{"compound": "Rh3Ni", "space_group": "R-3m", "system": "on the lattice of Co3Ni", "method": "TM", "density of states N(E) averaged over approximately EF ± 0.2 eV [states/eV per atom]": 1.150, "Fermi-surface average of vF [10⁵ m/s]": 4.623, "spin polarisation in the vicinity of the Fermi level [%]": -8.53, "largest atomic spin magnetic moment [μ_B]": 0.259}
{"compound": "SrAl2S4", "space_group": "I422", "system": "on the lattice of BaAl2S4", "method": "HSE12s", "calculated electronic band gap [eV]": 4.7}
{"compound": "Ag1 C2 N3", "space_group": "Pnma", "system": "at 2 GPa", "method": "PBEsol", "reciprocal of the direction-averaged inverse hole effective mass [m_0]": 1.172}
{"compound": "Mg1 O5 V2", "space_group": "Cmcm", "system": "at 3 GPa", "method": "r2SCAN", "remark": "doubtful", "reciprocal of the direction-averaged inverse hole effective mass [m_0]": 5.191}
{"compound": "ordered SrTe0.75S0.25", "space_group": "Pm-3m", "method": "PBEsol", "lowest Γ-point phonon frequency excluding acoustic modes (imaginary reported as negative) [cm-1]": 27.51, "average high-frequency dielectric constant": 5.939, "zero-frequency electronic refractive index (directional average)": 2.437, "birefringence Δn (ne − no)": 0.000}
{"compound": "Co1 Ir4 Y1", "space_group": "Cmmm", "system": "at 5 GPa", "method": "r2SCAN", "a-axis lattice constant [angstrom]": 5.287, "lattice parameter b [angstrom]": 8.644, "c-axis length [angstrom]": 4.209, "ρ_calc [g/cm3]": 15.83, "mean nearest-neighbour distance [angstrom]": 2.566, "minimum distance from Co to its nearest neighbors [angstrom]": 2.464}
{"compound": "ordered FeSn0.8Si0.2", "space_group": "P4/mmm", "method": "PBEsol", "magnetization M [μ_B/atom]": 0.0}
{"compound": "F6 Li1 Rb1 Ti1", "space_group": "P312", "method": "PET-MAD-S 1.6 (machine-learned potential)", "average volume per atom [Å³/atom]": 16}
{"compound": "C12H10Cl2ZnN2O4", "space_group": "P-1", "method": "DSH", "calculated electronic band gap [eV]": 5.6}
{"compound": "Al1 Hf2 Zn1", "space_group": "Pmmm", "method": "HSE06", "density of states N(E) averaged over approximately EF ± 0.2 eV [states/eV per atom]": 0.576, "Fermi-surface average of vF [10⁵ m/s]": 3.654, "polycrystalline shear modulus in the Voigt-Reuss-Hill approximation [GPa]": 50.43, "Young's modulus (Voigt–Reuss–Hill average) [GPa]": 131.3, "Poisson's ratio (Hill)": 0.302, "longitudinal sound speed in the polycrystalline material [km/s]": 4.197}
{"compound": "C1 Ge5 Si8", "space_group": "R3m", "method": "r2SCAN", "a-axis lattice constant [angstrom]": 3.812, "c-axis length [angstrom]": 65.53, "ρ_calc [g/cm3]": 3.623, "mean nearest-neighbour distance [angstrom]": 2.295, "minimum distance from Si to its nearest neighbors [angstrom]": 2.266, "d_max from Si to its first coordination shell [angstrom]": 2.399}
{"compound": "ordered InAs0.4Sb0.6", "space_group": "R-3m", "method": "PET-OMAD-S (machine-learned potential)", "E_f [eV/atom]": 0.0}